Simulation summary

According to r2SCAN on r2SCAN+rVV10 geometries, a C atom (bonded to 3 H and N; one of 10 alike) of gaseous pentakis(dimethylamido)tantalum (Ta(NMe2)5) (isolated molecule) has a net Bader charge of the carbon atom in the ground state of 0.42 e, a Q_Bader of C (final state, incl. core-hole charge) of -0.72 e and a range of initial-state C 1s core-level shifts among like atoms (max − min) of 0.35 eV.
At the LDA level, polar orthorhombic (Pca21) ZrO2 with Si on 6.25% of the cation sites ((001) film at -1% biaxial strain, one quasi-random Zr30Si2O64 cell, uniform polarization reversal with the polar and spacer layers swapping roles) (remark: not checked against measurements) shows a ferroelectric switching barrier of 9.8 meV per formula unit, a ΔE between final and initial polarization states, E_final − E_initial, with dopants kept on their original sites of 0.0 meV per formula unit and a spontaneous polarization Ps (half the switched charge along c) of 46.3 μC/cm².
At the transition-state theory on ωB97M-V//r2SCAN+rVV10 level, trichloro(cyclopentadienyl)hafnium adsorbed on methylated amorphous SiO2 (a model of SiOCH), with 2.8 Si-CH3 and 1.4 OH per nm² (1.45 nm² cell, gas at 10 Pa) (remark: not checked against measurements; one patch of a glass that a learned potential made; the slab may have a lower form) shows a log10 of the equilibrium site occupancy (fraction of sites) by the intact molecule at 250 °C, neglecting reactions of -7.1.
At the r2SCAN+rVV10 level, one Na adatom on free-standing monolayer h-BN carrying a single Stone-Wales defect (at the transition state for passing through) (remark: the atom heals the defect) shows an E_def(sheet) of 3.17 eV.
At the HSE06 on r2SCAN geometries level, an O atom (bonded to 1 In, 1 Ga and 1 Zn; 3.68 Å from the defect) at interstitial H (charge -1; as H on metal; nearest metals In at 1.8 Å, Zn at 2.7 Å, Zn at 2.7 Å, Ga at 2.9 Å and Ga at 3.3 Å) in low-density non-crystalline InGaZnO4 (mass density 5.24 g/cm³) (remark: such values missed their lab check; a learned potential made the glass; usually not the lowest form at this charge) shows a C_Q (e²qQ/h) of ¹⁷O of 5.75 MHz.
At the transition-state theory on HSE06-D3(BJ)//r2SCAN+rVV10 level, the reaction [C5H9O2]* + MoCl5 → Cl* + [C5H9O2]MoCl4 at a full inhibitor layer of pivalic acid (bound by tBuCOOH + OH* → C5H9O2* + H2O; 3.6 per nm²), less one molecule per cell, on amorphous Al2O3 with 7.2 OH/nm² (1.11 nm² cell, gas at 10 Pa) (remark: not checked against measurements; from a constrained structure, not a true saddle; one patch of a glass that a learned potential made; the slab has a lower form; with estimated vibrations) shows a log10 of the net turnover frequency in s⁻¹ at 250 °C, neglecting competing reactions of -7.7, a log10 of the net turnover frequency in s⁻¹ at 400 °C, neglecting competing reactions of -6.5 and a log10 of the net turnover frequency in s⁻¹ at 550 °C, neglecting competing reactions of -5.8.
At the transition-state theory on ωB97M(2)//PBE0-D3(BJ) level, the gas-phase reaction GaH2(OMe) → GaH3 + HCHO (remark: not checked against measurements; the saddle lies below the separated products) shows a log10 of the high-pressure-limit unimolecular rate constant k∞ in s⁻¹ at 200 °C of -3.4, a log10 of the high-pressure-limit unimolecular rate constant k∞ in s⁻¹ at 300 °C of -0.5 and a log10 of the high-pressure-limit unimolecular rate constant k∞ in s⁻¹ at 400 °C of 1.6.
At the RPBE on PBEsol geometries level, 1/2⟨110⟩ edge dislocation with an Cu interstitial in Cu (space group No. 225) (Burgers vector 1/2⟨110⟩, line along ⟨112⟩, glide plane (111), one defect per 8.7 Å of line) (remark: the same calculation in r2SCAN missed its lab check; may not be converged with the cell's size) shows a binding energy to the dislocation (positive = attractive) of 1.60 eV.
At the HISS + one-dimensional multiphonon theory with HSE06 coupling level, Nb on Hf's site next to a vacancy of O in monoclinic HfO2 (space group P21/c) (on the O site with 4 Hf neighbours at a mean 2.20 Å, net spin 1 μB at charge -2 and 2 μB at charge -3, in a metastable form at charge -3) (remark: such values missed their lab check badly, and real capture can be far faster) shows a direct multiphonon-emission cross section for conduction-band electron capture at 300 K, q = -2 of 7.3e-21 cm².
At the r2SCAN+rVV10 level, the reaction SiH4(g) → SiH3* + H* (dissociative adsorption) at the two atoms of one dimer (bare Si and bare Si) on clean Si(001)-2×1 with a single As atom at the nearest non-bonded equivalent surface site (2.36 nm² cell) (remark: this method missed its lab check on barriers) shows an activation barrier relative to the adsorbed state of 0.31 eV, an ETS relative to separated reactants of -0.13 eV, a reverse barrier of 2.19 eV and a ΔE‡_overall, largest rise from any state to a subsequent one of 0.31 eV.
According to LDA, charge-compensated La/Ti co-doped polar orthorhombic ZrO2 (Pca2_1) with La on 6.25% and Ti on 3.12% of cation sites and vacancies on 1.56% of O sites (stress-free, one quasi-random Zr29La2TiO63 cell) (remark: not checked against measurements) has an ε∞ (mean) of 5.52.
According to r2SCAN-D4//ωB97X-D3(BJ), the gas-phase ion-pair formation e⁻ + ZnMe(OMe) → Zn(OMe)⁻ + CH3⁺ + e⁻ (remark: not checked against measurements) has a 0 K thermochemical threshold energy of 11.56 eV.
At the r2SCAN+rVV10//rev-vdW-DF2 level, the reaction CH3CH2CH3* → CH3CH2CH2* + H* on Si-terminated tetragonal MoSi2(112) (remark: not checked against measurements) shows a reaction energy at infinite separation of the adsorbed species of -0.91 eV.
According to transition-state theory on RPBE//r2SCAN+rVV10, the reaction O-H* + ZrCl4 → O-ZrCl3* + HCl (first ligand exchange) on hydroxylated wurtzite ZnO(10-10), with 3.0 terminal OH, 3.0 bridging OH and 3.0 H2O per nm² (1.34 nm² cell) (remark: r2SCAN+rVV10 missed its lab check on barriers; other bonds change too; the saddle may be that of another motion) has a lg(k/s⁻¹), adsorbed state → TS, at 100 °C of -2.5, a lg(k/s⁻¹), adsorbed state → TS, at 200 °C of 0.5, a lg(k/s⁻¹), adsorbed state → TS, at 300 °C of 2.5 and a lg(k/s⁻¹), adsorbed state → TS, at 400 °C of 3.9.
According to HSE06, an interstitial C atom in β-Ga2O3 (net spin 0 μB at charge +2 and 1 μB at charge +1) (remark: one charge is never the lowest (negative U); the host also self-traps holes; such values missed their lab check) has a luminescence band width at 0 K for capture of a hole by the defect with charge +1 of 0.63 eV.
At the RPBE + Boltzmann transport level, L10 ZnPt (remark: the same calculation in r2SCAN missed its lab check) shows an a-axis phonon-limited resistivity at 295 K of 4.19 uOhm cm, a c-axis phonon-limited resistivity at 295 K of 2.68 uOhm cm and a direction-averaged phonon-limited resistivity at 295 K of 3.53 uOhm cm.
According to rev-vdW-DF2, tBuCOOH adsorbed on bare TiN(100) (coverage 0.86 per nm², intact) (remark: the same calculation in r2SCAN+rVV10 missed its lab check; at best metastable, as a reacted form is lower in r2SCAN+rVV10) has an adsorbate binding energy Eb (more negative = stronger binding) of -1.01 eV.
At the RPBE level, the Mo self-adatom on the (310) face of BCC Mo (ideal cut) (remark: not checked against measurements) shows an energy of formation relative to the bulk of 0.30 eV.
According to r2SCAN+rVV10, polar orthorhombic HfO2 (S.G. 29, Pca21), 3.12% O site vacancies, uncompensated ((001) film at -2% biaxial strain, Hf32O62 cell) (remark: not checked against measurements) has an a of 5.126 Å, a lattice constant b of 4.915 Å and a unit-cell parameter c of 5.094 Å.
According to HISS, O vacancy near the amorphous SiO2/amorphous InGaZnO4 interface (0.3 Å into the amorphous SiO2 from interface 1) (remark: one site in one model; a metastable level in HSE06; the same calculation in HSE06 missed its lab check) has an ε(+1/0) − E_VBM, a-InGaZnO4 of 3.02 eV.
At the r2SCAN ΔSCF on HSE06 geometries level, an O atom (bonded to 1 H at 0.98 Å, 2 Al at 1.86 to 1.97 Å and 1 Zr at 2.69 Å; bonded to the added H; 1.2 Å into the amorphous Al2O3 from the interface) at interstitial H (charge +1; 1.5 Å into the amorphous Al2O3 from the interface) in a stack of (100)-oriented orthorhombic Hf0.5Zr0.5O2 on amorphous Al2O3 (remark: atoms' shifts narrowly missed their lab check; one small model of the interface; the alloy is an ordered stand-in) shows an O 1s core-level shift relative to the same atom in the defect-free structure of 2.67 eV.
According to HISS, Co at the Zr position in monoclinic ZrO2 (net spin 5 μB at charge 0 and 4 μB at charge -1) (remark: the host also self-traps holes; such barriers missed their lab check, and real ones can be far lower) has a hole capture barrier Eb (classical, CCD, initial charge state q = -1) of 0.00 eV and a Marcus barrier for hole capture in charge state -1 of 0.00 eV.
According to r2SCAN + Boltzmann transport with a constant mean free path, LaTiGe3 (space group P63/mmc) (r2SCAN structure) (remark: this method missed its lab check) has an effective carrier density derived from the magnitude of the averaged Hall coefficient at 295 K of 1.22 ×10²² cm⁻³ and a Hall mobility per nm of mean free path at 295 K of 1.55 cm²/Vs.
At the scalar-relativistic CCSD(T) level, an isolated pair of neutral Be and Y atoms (lowest electronic state found, classical scattering by the repulsive part of the potential, by centre-of-mass energy) (remark: not checked against measurements; less sure, as one determinant describes the pair poorly) shows a momentum-transfer cross section at 100 eV of 2.36 Å², a momentum-transfer cross section at 300 eV of 1.22 Å², a momentum-transfer cross section at 1000 eV of 0.522 Å² and a momentum-transfer cross section at 3000 eV of 0.204 Å².
At the r2SCAN level, the V_Pd–H complex in Pd2Si (space group No. 189) (the lowest of the inequivalent Pd sites, H next to 2 Pd) shows a shortest H-Pd interatomic distance of 1.76 Å and a H offset from the closest perfect-lattice Pd position (a vacancy) of 1.18 Å.
At the r2SCAN ΔSCF on r2SCAN+rVV10 geometries level, a surface Ti atom (bonded to 8 Si, and to S of the adsorbate; level with the adsorbate-free surface's top heavy atom) beside intact adsorbed MeSH on clean C54 TiSi2(001) surface (coverage 0.64 per nm²) (remark: its lab check passed, but had no case like this; the thin slab distorts; the surface is metastable, as it has a lower form; its calibration, in a metal, may not carry over) shows an EB(Ti 2p3/2) (EF = 0, calibrated to one experimental line) of 453.86 eV.
According to RPBE, the coincidence interface of Al(111) with Al-terminated α-Al2O3(0001) (matched at 3:1 surface cells, rotated by 30°, Al2O3 strained by 2.8% and 2.8%) (remark: not checked against measurements; an idealized interface) has a W_sep, cleavage plane in Al behind its interfacial layer of 1.45 J m⁻².
According to HSE06 on r2SCAN geometries, an O atom (neighbours Ga at 1.91 Å (which has 3 O), In at 2.16 Å (6 O), In at 2.26 Å (5 O); 2.95 Å from the defect) at an O vacancy (charge +1; the missing O was bonded to 1 In, 2 Ga and 1 Zn; nearest metals Ga at 1.8 Å, In at 1.9 Å, Ga at 2.5 Å, Zn at 2.6 Å and Ga at 3.8 Å) in a-InGaZnO (In:Ga:Zn = 1:2:1) (remark: a learned potential made the glass; this form is never the stable one in HSE06) has a site-projected s spin magnetisation (PAW sphere) of 0.006 electrons and a np↑ − np↓ within the atomic PAW sphere of 0.067 electrons.
According to rev-vdW-DF2, the RuH2(PF3) adsorbate on Ru(0001) has a q_ads (Bader) of -0.38 e, a ΔΦ (after minus before adsorption) at one adsorbate per 1.02 nm² of 0.10 eV and a maximum harmonic vibrational wavenumber of the adsorbate of 1601 cm⁻¹.
At the HSE06 + transition-state theory with a kT/h prefactor level, regular network O atom close to the interface of amorphous HfO2 on amorphous In2O3 (0.7 Å into the amorphous HfO2 from interface 2, total charge +1, reaction: O-H → H on another O, sought towards the channel's middle) (remark: one path at one site in one model; not checked against measurements) shows a log10(kf/s⁻¹) with zero-point energy correction at 125 °C of 3.9, a log10(kf/s⁻¹) with zero-point energy correction at 400 °C of 7.8, a log10 k_−1 (k_−1 in s⁻¹, reverse step, ZPE-corrected) at 125 °C of 1.1 and a log10 k_−1 (k_−1 in s⁻¹, reverse step, ZPE-corrected) at 400 °C of 6.1.
According to ωB97M-V//PBE0-D3(BJ), the gas-phase reaction Al(CH3CH(CH3)O)(CH3)2 → Al(CH3)3 + CH3CHO (remark: not checked against measurements) has an enthalpy change for the reaction at 298 K of 177.7 kJ mol⁻¹.
At the PBE0-D3(BJ)//ωB97X-D3(BJ) level, the gas-phase dissociation ZrCl(NH2)2 → Zr(NH2)2 + Cl (remark: not checked against measurements; a ground state's spin is unsure) shows a bond dissociation energy at 0 K of 5.48 eV.